Calculated properties

Crystal & Space group & Case & Functional & Remark & Result \\
\hline
Co2FeNbO6 & P21/c & - & PBE+U & - & highest spin moment of any atom 4.290 μB \\
ordered Ba0.5Sr0.5RuO3 & #123 & -1.5% biaxial strain parallel to (100) & DFT-PBEsol & doubtful & D(E) averaged from about 0.2 eV below to about 0.2 eV above E_F 0.617 states/eV per atom; highest spin moment of any atom 0.973 μB \\
In1 S4 Sn1 Ta2 & #187 & -1.5% [0001] uniaxial strain & DFT-PBEsol & - & volume per atom 20.1 Å³/atom \\
ordered Cd0.375Hg0.375Zn0.25Se & #35 & - & DFT-PBEsol & - & volume per atom 26.8 Å³/atom \\